First-principles data

Task: estimate the ωB97X-D3(BJ) result for the gas-phase silylation Cu(hfac)(vtms) + SiH4 → Cu(SiH3)(vtms) + Hhfac (Hhfac: hexafluoroacetylacetone (enol), hfac: hexafluoroacetylacetonate, vtms: vinyltrimethylsilane, SiC5H12).
Answer: d(Cu–Si) of the new bond in the first product 2.29 Å, Mayer bond order between the newly bonded Cu and Si atoms in the first product 0.98, net atomic charge of Cu in the first product by Hirshfeld partitioning 0.26 e, newly formed H–O bond distance in product 2 0.99 Å and Mayer bond order (MBO) of the newly formed H–O bond in the second product 0.88

Q: What does ωB97X-D3(BJ) give for the gas-phase silylation Cu(Me-amd) + Si2H6 → Cu(SiH3) + SiH3N(C(CH3)(NCH3))(CH3) (Me-amd: N,N'-dimethylacetamidinate)?
A: The d(Cu–Si) of the new bond in the first product is 2.25 Å, the Mayer bond order between the newly bonded Cu and Si atoms in the first product is 1.07, the net atomic charge of Cu in the first product by Hirshfeld partitioning is 0.23 e, the newly formed Si–N bond distance in product 2 is 1.76 Å, the Mayer bond order (MBO) of the newly formed Si–N bond in the second product is 1.14 and the Si Hirshfeld charge (product 2) is 0.32 e.